Computed values

| Formula | Case | Theory | Remark | Result |
|---|---|---|---|---|
| tetragonal (P42/nmc) ZrO2 with Eu on 12.5% of the cation sites and compensating vacancies on 3.12% of the O sites | stress-free, one quasi-random Zr28Eu4O62 cell | HSE06 | not checked against measurements; the tetragonal cell is distorted, and is tetragonal only on average; 4f levels left out | computed VBM–CBM gap (counting any defect levels) 5.57 eV |
| gadolinium-doped HfO2 in the polar Pca2_1 phase, Gd on 12.5% of cation sites with compensating V_O on 3.12% of O sites | film orientation (001), biaxial strain +2%, one Hf28Gd4O62 SQS, switching path: uniform, via Pbcm, oxygen through the cation planes | HSE06 on r2SCAN+rVV10 geometries | 4f levels left out | computed VBM–CBM gap (at the transition state) 4.85 eV |
| perovskite (BaZrO3)_8 cell with Mg occupying 1 and W occupying 1 of the Zr positions | lowest-energy config. found, stress = 0, SG C2/m | HSE06 on r2SCAN+rVV10 geometries | not checked against measurements; its symmetry isn't settled | computed VBM–CBM gap 3.29 eV |
| Na/In co-substituted wurtzite ZnO with cation-site fractions of 16.7% Na and 16.7% In | zero stress, one Zn32Na8In8O48 SQS supercell, best unconstrained minimum-energy path found for switching 48 f.u. | HSE06 on r2SCAN+rVV10 geometries | - | computed VBM–CBM gap (at the transition state) 1.78 eV |
| MoSSe/BP bilayer (MoSSe as Se-Mo-S from the bottom, BP uppermost) in AbA Ca stacking | bottom-up stacking notation, uppercase anions, strained into a commensurate 1×1 cell | HSE06 on r2SCAN+rVV10 geometries | not checked against measurements | computed VBM–CBM gap 1.35 eV |
| rock salt AlN with B on 8.33% of the cation sites and La on 8.33% of the cation sites | stress-free, one quasi-random Al40B4La4N48 cell | HSE06 on r2SCAN+rVV10 geometries | this method missed its lab check | computed VBM–CBM gap (counting any defect levels) 4.03 eV |
| polar orthorhombic (Pca21) HfO2 with Ca on 3.12% of the cation sites and Mo on 3.12% of the cation sites | fully relaxed, single Hf30CaMoO64 SQS | HSE06 | not checked against measurements | computed VBM–CBM gap (counting any defect levels) 3.27 eV |
| wurtzite GaN with Cr on 4.17% of the cation sites | stress-free, one quasi-random Ga46Cr2N48 cell, lowest unconstrained path found for polarization reversal in 48 formula units | HSE06 on r2SCAN+rVV10 geometries | - | computed VBM–CBM gap (at the transition state) 2.08 eV |
| single quintuple layer of In2S2Se in the α-In2Se3 type with S-In-S-In-Se atomic sheets from the bottom | optimized from a polar initial structure, lower metal tetrahedrally and upper metal octahedrally coordinated | HSE06 on r2SCAN+rVV10 geometries | not checked against measurements; another form is lower than the polar one | computed VBM–CBM gap 1.28 eV |
| anatase TiO2 supercell of 12 formula units with 2 Zn and 4 Sb substituting for Ti | lowest arrangement found, stress-free, space group Cc | HSE06 on r2SCAN+rVV10 geometries | not checked against measurements | computed VBM–CBM gap 4.56 eV |
| Li-doped rocksalt ZnO with 8.33% cation substitution and charge-compensating vacancies on 4.17% of the oxygen sites | fully relaxed, single Zn44Li4O46 SQS | HSE06 on r2SCAN+rVV10 geometries | this method missed its lab check | computed VBM–CBM gap (counting any defect levels) 2.36 eV |
| (Ca, Ta)-codoped t-Hf0.5Zr0.5O2 (P42/nmc) with dopants on 3.12% and 6.25% of cation sites, respectively | fully relaxed, single Zr15Hf14Ta2CaO64 SQS | HSE06 | not checked against measurements; the tetragonal cell is distorted, and is tetragonal only on average | computed VBM–CBM gap (counting any defect levels) 5.38 eV |
| antipolar orthorhombic (Pbca) Hf0.5Zr0.5O2 with Mg on 6.25% of the cation sites and W on 6.25% of the cation sites | stress-free, one quasi-random Hf14Zr14Mg2W2O64 cell | PBEsol | not checked against measurements | computed VBM–CBM gap (counting any defect levels) 2.59 eV |
| zinc blende ZnO with Li on 25% of the cation sites and Ga on 25% of the cation sites | stress-free, one quasi-random Zn24Li12Ga12O48 cell | HSE06 on r2SCAN+rVV10 geometries | this method missed its lab check | computed VBM–CBM gap (counting any defect levels) 2.40 eV |
| zinc blende Zn0.67Mg0.33O with Al on 8.33% of the cation sites and compensating vacancies on 4.17% of the cation sites | stress-free, one quasi-random Zn26Mg16Al4O48 cell | HSE06 on r2SCAN+rVV10 geometries | this method missed its lab check | computed VBM–CBM gap (counting any defect levels) 2.95 eV |
| wurtzite GaN with Ca on 18.8% of the cation sites and compensating vacancies on 6.25% of the N sites | fully relaxed, single Ga39Ca9N45 SQS | HSE06 on r2SCAN+rVV10 geometries | this method missed its lab check | computed VBM–CBM gap (counting any defect levels) 1.36 eV |